## aqueous exchange reaction with reactants H2SO4 + Zr(OH)3(OZr(OH)3) and products Zr(OH)3(OS(O)2(OH)) + Zr(OH)4, solutes in molecular (undissociated) form, 1 M in pure water, implicit solvation only
PBE0-D3(BJ)/SMD//B3LYP-D4 results
remark: checked against only a few measurements
reaction Gibbs energy Δ_rG at 25 °C: -32.2 kJ/mol

## the aqueous reaction HF + Si(GeH3)3(OSiH3) → SiF(GeH3)2(OSiH3) + GeH4, undissociated molecules at 1 mol/L in pure water, no explicit solvent
DLPNO-CCSD(T)/CBS//B3LYP-D4 plus ωB97M-V/SMD solvation results
remark: checked against only a few measurements; the continuum hydrates HF too weakly
reaction Gibbs energy Δ_rG at 25 °C: -112.6 kJ/mol

## formation of Si(OH)(NH2)2(OP(O)(OH)2) and SiH3(NH2) from Si(OH)(NH2)2(NHSiH3) and H3PO4 in water, solutes in molecular (undissociated) form, 1 M in pure water, implicit solvation only
ωB97M-V/C-PCM//B3LYP-D4 results
remark: checked against only a few measurements
reaction Gibbs energy Δ_rG at 25 °C: -55.9 kJ/mol

## aqueous-phase reaction between H3PO4 and SiH2(OH)(SiH3) forming H2O and P(O)(OH)2(OSiH2SiH3), solutes in molecular (undissociated) form, 1 M in pure water, implicit solvation only
DLPNO-CCSD(T)/CBS//B3LYP-D4 plus ωB97M-V/SMD solvation results
remark: checked against only a few measurements
reaction Gibbs energy Δ_rG at 25 °C: 0.8 kJ/mol

## the aqueous reaction H2O + Sn(OH)2(CH3)(OSn(OH)3) → Sn(OH)3(CH3) + Sn(OH)4, undissociated molecules at 1 mol/L in pure water, no explicit solvent
ωB97M-V/C-PCM//B3LYP-D4 results
remark: checked against only a few measurements
reaction Gibbs energy Δ_rG at 25 °C: -2.3 kJ/mol

## aqueous-phase reaction between HF and GeF(OH)2(SiH3) forming GeF2(OH)2 and SiH4, solutes in molecular (undissociated) form, 1 M in pure water, implicit solvation only
r²SCAN-D4/SMD//B3LYP-D4 results
remark: checked against only a few measurements; the continuum hydrates HF too weakly
reaction Gibbs energy Δ_rG at 25 °C: -36.5 kJ/mol

## aqueous-phase reaction between HF and SiF(SiH3)3 forming SiF2(SiH3)2 and SiH4, solutes in molecular (undissociated) form, 1 M in pure water, implicit solvation only
DLPNO-CCSD(T)/CBS//B3LYP-D4 plus ωB97M-V/SMD solvation results
remark: checked against only a few measurements; the continuum hydrates HF too weakly
reaction Gibbs energy Δ_rG at 25 °C: -124.0 kJ/mol

## aqueous-phase reaction between H2O2 and SiF3(SiH2OH) forming H2O and SiF3(OSiH2OH), solutes in molecular (undissociated) form, 1 M in pure water, implicit solvation only
ωB97M-V/SMD//B3LYP-D4 results
remark: checked against only a few measurements
reaction Gibbs energy Δ_rG at 25 °C: -571.3 kJ/mol
ΔE_rxn (electronic): -588.7 kJ/mol

## aqueous process that converts HF + Al(OH)2(OAlF(OH)(H2O))(H2O) to AlF2(OH)(H2O) + Al(OH)3(H2O), solutes in molecular (undissociated) form, 1 M in pure water, implicit solvation only
r²SCAN-D4/SMD//B3LYP-D4 results
remark: checked against only a few measurements; the continuum hydrates HF too weakly
reaction Gibbs energy Δ_rG at 25 °C: -14.7 kJ/mol

## reaction in water with H2O2 and Sn(OH)3(OGa(OH)2(H2O)) as reactants and Sn(OH)3(OOH) and Ga(OH)3(H2O) as products, solutes in molecular (undissociated) form, 1 M in pure water, implicit solvation only
ωB97M-V/SMD//B3LYP-D4 results
remark: checked against only a few measurements
reaction Gibbs energy Δ_rG at 25 °C: 18.3 kJ/mol
ΔE_rxn (electronic): 40.0 kJ/mol

## aqueous-phase reaction between SiF(NHSiH3)3 and H2O forming SiH3(NH2) and SiF(OH)(NHSiH3)2, solutes in molecular (undissociated) form, 1 M in pure water, implicit solvation only
PBE0-D3(BJ)/SMD//B3LYP-D4 results
remark: checked against only a few measurements
reaction Gibbs energy Δ_rG at 25 °C: -30.3 kJ/mol

## aqueous exchange reaction with reactants H2SO4 + Ti(OH)3(NHTi(OH)3) and products Ti(OH)3(OS(O)2(OH)) + Ti(OH)3(NH2), solutes in molecular (undissociated) form, 1 M in pure water, implicit solvation only
ωB97M-V/C-PCM//B3LYP-D4 results
remark: checked against only a few measurements
reaction Gibbs energy Δ_rG at 25 °C: -96.9 kJ/mol